Calculated properties

## Mo(110)-(2×1)-O (θ = 1/2, 3-fold hollow sites), surface Mo atom (bonded to H, O and 10 Mo; 1.2 Å below the adsorbate-free surface's top heavy atom) beside reacted EtSH (split into C2H5S (on Mo) and H (on Mo)), coverage 0.89 × 10¹⁴ cm⁻²
r²SCAN ΔSCF on r²SCAN+rVV10 geometries results
remark: its lab check passed, but had no case like this; other products may be lower
Mo 3d5/2 BE (vs. E_F, one-point calibration to experiment): 228.08 eV
Mo 3d5/2 core-level shift with respect to the substrate line: 0.19 eV
initial-state contribution to the Mo 3d5/2 core-level shift relative to the substrate peak: 0.28 eV
final-state component of the Mo 3d5/2 CLS (referenced to the substrate line): -0.09 eV